ZrB2(10-11)/TiN(100) by r2SCAN+rVV10 -> separation work 2.31 J m-2, minimum interfacial distance 2.26 Å, work function of ZrB2 minus that of TiN 1.28 eV
Fm-3m NbN(100) on I4mm BaSrTi2O6(100) [perovskite (110)] by r2SCAN+rVV10 -> minimum interfacial distance 1.98 Å, interface dipole potential -0.64 eV
I4/mmm WSi2(110) on I-42d MgSiAs2(100) by r2SCAN+rVV10 -> minimum interfacial distance 2.32 Å, interface dipole potential -0.42 eV
Nb5Si3 deposited on CdTe(001) by r2SCAN meta-GGA -> γ_int 0.88 J m-2